{"compound": "SnO2", "space_group": "P3221", "system": "(0001) surface, 10.6 Å film", "lab value": "SnO2 (P42/mnm): electron affinity = 4.9 eV", "method": "LDA", "electron affinity χ [eV]": 5.8}
{"compound": "BLaO3", "system": "(010)-oriented slab, ~8 Å thick, outermost O replaced by S", "method": "WC", "electron affinity χ [eV]": 3.0}
{"compound": "A-type Lu2O3(10-11) slab", "system": "film thickness 8.1 Å", "lab value": "Lu2O3 (Ia-3): electron affinity = 2 eV", "method": "LDA", "electron affinity χ [eV]": 2.5}
{"compound": "SSbScTe2", "space_group": "R3m", "system": "atomically thin sheet, layer count 1", "method": "optB88-vdW", "remark": "doubtful", "electron affinity χ [eV]": 3.5}
{"compound": "B1 HLi(110) slab", "system": "film thickness 14.2 Å", "method": "HSE06", "electron affinity χ [eV]": 0.9}
{"compound": "GeNi2SiTi2(100) slab", "space_group": "Pmn2_1", "system": "film thickness 3.6 Å", "method": "LDA", "electron affinity χ [eV]": 4.6}
{"compound": "Al2GaSb3(11-20) slab", "space_group": "P3m1", "system": "film thickness 6.6 Å", "method": "PBE", "electron affinity χ [eV]": 4.7}
{"compound": "Al2As3Ga3P2(11-20) slab", "space_group": "R3m", "system": "film thickness 8.0 Å", "method": "PBE+D3(BJ)", "electron affinity χ [eV]": 4.1}
{"compound": "Be2BiI(11-20) slab", "space_group": "P3m1", "system": "film thickness 8.2 Å", "method": "HSE06+D3(BJ)", "remark": "doubtful: the cells may differ in a second way, such as a distortion that only some of them made, so their differences needn't come from the stated change", "electron affinity χ [eV]": 3.5}
{"compound": "rock-salt NaF", "space_group": "Fm-3m", "system": "(110) surface, 11.3 Å film", "method": "HSE06@PBE", "electron affinity χ [eV]": 1.1}
{"compound": "marcasite-type FeP2(010) slab", "space_group": "Pnnm", "system": "film thickness 11.2 Å", "method": "PBEsol", "remark": "doubtful", "electron affinity χ [eV]": 5.2}
{"compound": "SrMg2CO", "space_group": "P3m1", "system": "(11-20) surface, 3.7 Å film", "method": "vdW-DF-cx", "electron affinity χ [eV]": 2.1}